According to PBEsol, orthorhombic BaSrZnF6 in Imm2 has a formation energy per atom of -3.25 eV atom⁻¹. According to PBEsol, orthorhombic Ti3Si in Cmcm has a formation energy per atom of -0.52 eV atom⁻¹. At the HSE06 level, rhombohedral Ti4Pt in R-3m (remark: doubtful: it includes the strain energy of another functional's geometry) shows a formation energy per atom of -0.48 eV atom⁻¹. At the HSE06 level, TiZrW2Si2 in I4mm shows a formation energy per atom of -0.52 eV atom⁻¹. At the r2SCAN level, IrCu2Al in I4/mmm shows a formation energy per atom of -0.26 eV atom⁻¹. According to LDA, K3MgCoBiO6 in C2 (remark: doubtful: it includes the strain energy of another functional's geometry) has a formation energy per atom of -1.56 eV atom⁻¹. According to MS2, cubic Ti3TaC in Pm-3m (remark: doubtful: it includes the strain energy of another functional's geometry) has a formation energy per atom of -0.26 eV atom⁻¹. According to PBEsol, tetragonal Sr2PdAuN in P4/mmm has a formation energy per atom of -0.41 eV atom⁻¹. According to MACE-MPA-0 (machine-learned potential), tetragonal BaAuZnGe2 in I4mm has a formation energy per atom of -0.42 eV atom⁻¹. In the lab, Sr3As2 (phase not stated) shows a formation enthalpy of -147.3 kcal/mol, or -1.278 eV/atom (298 K). According to RPA@r²SCAN, trigonal Sr3As2 (tristrontium diarsenide) in P-3m1 (remark: doubtful: it includes the strain energy of another functional's geometry) has a formation energy per atom of -1.26 eV atom⁻¹. At the r²SCAN+D3(BJ) level, trigonal SnTi2Te6 in P-31m shows a formation energy per atom of -0.55 eV atom⁻¹. At the optPBE-vdW level, Ta4RhAu3 in I4/mmm shows a formation energy per atom of -0.13 eV atom⁻¹. According to r²SCAN-L, monoclinic CdPt2Si2 in C2/m (remark: doubtful: it includes the strain energy of another functional's geometry) has a formation energy per atom of -0.43 eV atom⁻¹. At the HSE06 level, orthorhombic CoNi3Si8 in Cmmm shows a formation energy per atom of -0.39 eV atom⁻¹. According to LDA, tetragonal Co2AgSi2 in P4/mbm (remark: doubtful: it includes the strain energy of another functional's geometry) has a formation energy per atom of -0.42 eV atom⁻¹. At the r2SCAN level, tetragonal BaTaRuAs2 in I-4m2 shows a formation energy per atom of -0.79 eV atom⁻¹. According to rVV10, triclinic Sn3PbCl4I4 in P1 (remark: doubtful: it relaxed to a cell whose proportions differ from the given one's by over 8%) has a formation energy per atom of -1.07 eV atom⁻¹. According to vdW-DF2, tetragonal Ba2Ca2P2O in I4/mmm has a formation energy per atom of -1.98 eV atom⁻¹. According to r²SCAN+SOC, monoclinic BaAgPSe3 in P21/m (remark: doubtful: it includes the strain energy of another functional's geometry) has a formation energy per atom of -0.75 eV atom⁻¹. At the rev-vdW-DF2 level, Mo4AlSiN2 in P-6m2 (remark: doubtful: it includes the strain energy of another functional's geometry) shows a formation energy per atom of -0.26 eV atom⁻¹. According to WC, Ca2SrI6 in P-62m has a formation energy per atom of -1.76 eV atom⁻¹. At the MS-PBEl level, HgSbO2F in P21/m (remark: doubtful: it includes the strain energy of another functional's geometry) shows a formation energy per atom of -1.03 eV atom⁻¹. At the rVV10 level, Sn2HfF8 in C2/m shows a formation energy per atom of -3.08 eV atom⁻¹. According to AM05, rhombohedral Cs2SN2 in R-3m has a formation energy per atom of -0.76 eV atom⁻¹.